DFT results

Co2 Ge1 Ti1 (Fm-3m, No. 225) by r2SCAN => bulk modulus 199 GPa
Co23 Hf6 (Fm-3m, No. 225) by r2SCAN => enthalpy of formation -0.2 eV/atom
low clinoenstatite magnesium metasilicate by r2SCAN0 => computed Eg 8.1 eV [experimental value: MgSiO3 (enstatite, Pbca): band gap = 8.8 eV (300 K, normal-incidence specular reflectance)]
C8 O7 P2 Sn2 (R-3, No. 148) by r2SCAN+rVV10 => enthalpy of formation -1.2 eV/atom
Fe2 O11 Sr4 Ti2 (Cc, No. 9) by r2SCAN => cell volume per atom 13 A^3/atom
ScRe3OsSi2 (P2/m) by r2SCAN => enthalpy of formation -0.5 eV/atom
Co1 Ga1 Li1 Ta1 (F-43m, No. 216) by PBE => total magnetic moment per atom 0.0 μB/atom
Co2 O5 Sr2 (P4/mbm, No. 127) by r2SCAN+U => enthalpy of formation -2.1 eV/atom